First-principles data

Q: What does PBEsol give for a neutral Al-on-W antisite (14-fold site) in Nb5W4Al [No. 123] (40-atom simulation cell, with respect to the elemental phases)?
A: The defect formation energy is 0.1 eV.

Q: What does LDA give for the neutral Sb vacancy (6-fold site) in Sb3Te2 [No. 166] (Te-rich case, periodic cell with 65 atoms) (remark: doubtful: it includes the strain energy of another functional's geometry)?
A: The defect formation energy is 2.2 eV.

Task: estimate the r2SCAN result for a neutral Cl-on-S antisite in Hg3ZrS2Cl6 [No. 14] (48-atom simulation cell, with respect to the elemental phases) (remark: doubtful: it includes the strain energy of another functional's geometry).
Answer: defect formation energy 1.0 eV

Q: What does r2SCAN+SOC give for the neutral Zn vacancy (8-fold site) in Ca2Zn3Ga4Sn [No. 115] (30-atom simulation cell, with respect to the elemental phases)?
A: The defect formation energy is 0.4 eV.

Q: What does r2SCAN+SOC give for a neutral La-on-Y antisite in La3YGa4 [P4/mmm] (32-atom cell, from the pure elements) (remark: doubtful: it includes the strain energy of another functional's geometry)?
A: The defect formation energy is 0.1 eV.

Q: What does r2SCAN give for the neutral Pd vacancy (site 1 of 3) in Ba2SrPd9 [No. 12] (36-atom simulation cell, with respect to the elemental phases)?
A: The defect formation energy is 1.3 eV.

Q: What does SevenNet-l3i5 (machine-learned potential) give for the neutral Zn vacancy in BeZnSe2 [No. 115] (32-atom simulation cell, with respect to the elemental phases)?
A: The defect formation energy is 2.9 eV.

Q: What does AM05 give for a neutral Sn-on-Pt antisite (12-fold site) in Pt5AlSn [P4/mmm] (28-atom cell, from the pure elements) (remark: doubtful: it includes the strain energy of another functional's geometry)?
A: The defect formation energy is -0.1 eV.